DFT results

At the DFT-LDA level, tetragonal (P42/nmc) Hf0.5Zr0.5O2 with Si on 6.25% of the cation sites (clamped to the polar phase's (001) plane at 0% biaxial strain, in its own lowest orientation, one quasi-random Hf15Zr15Si2O64 cell) (remark: the same calculation in r2SCAN+rVV10 missed its lab check; the monoclinic phase is strongly distorted; the tetragonal cell is distorted, and is tetragonal only on average) shows a total energy referenced to the monoclinic film of -8.5 meV per formula unit. At the DFT-LDA level, antipolar orthorhombic (Pbca) Hf0.5Zr0.5O2 with Ga on 6.25% of the cation sites and compensating vacancies on 1.56% of the O sites (clamped to the polar phase's (111) plane at +3% biaxial strain, in its own lowest orientation, one quasi-random Hf15Zr15Ga2O63 cell) (remark: not checked against measurements) shows a total energy referenced to the monoclinic film of 39.4 meV per formula unit. According to r2SCAN+rVV10, Si:HfO2 in the antipolar Pbca phase, 6.25 cation% Si (epitaxial constraint: polar phase (001), biaxial strain +2%, orientation of lowest energy for this phase, 1 SQS, Hf30Si2O64) (remark: not checked against measurements) has a total energy referenced to the monoclinic film of 97.4 meV per formula unit. According to HSE06 on r2SCAN+rVV10 geometries, the polar Pca2₁ phase of Hf0.5Zr0.5O2 with 6.25 cat.% Ge (epitaxial constraint: polar phase (001), biaxial strain +3%, orientation of lowest energy for this phase, 1 SQS, Hf15Zr15Ge2O64) (remark: not checked against measurements; the best-oriented polar phase is strongly distorted) has a total energy referenced to the monoclinic film of 68.9 meV per formula unit. At the HSE06 on r2SCAN+rVV10 geometries level, tetragonal (P42/nmc) HfO2:Al with Al at a cation-site fraction of 6.25% and compensating V_O at an O-site fraction of 1.56% (epitaxial constraint: polar phase (001), biaxial strain +3%, orientation of lowest energy for this phase, 1 SQS, Hf30Al2O63) (remark: the same calculation in r2SCAN+rVV10 missed its lab check; the tetragonal cell is distorted, and is tetragonal only on average) shows a total energy referenced to the monoclinic film of 119.4 meV per formula unit. At the DFT (PBEsol) level, Si-doped tetragonal ZrO2 (P42/nmc) with 6.25% of the cation sites substituted (epitaxial constraint: polar phase (111), biaxial strain +3%, orientation of lowest energy for this phase, 1 SQS, Zr30Si2O64) (remark: the same calculation in r2SCAN+rVV10 missed its lab check; the tetragonal cell is distorted, and is tetragonal only on average) shows a total energy referenced to the monoclinic film of -21.1 meV per formula unit.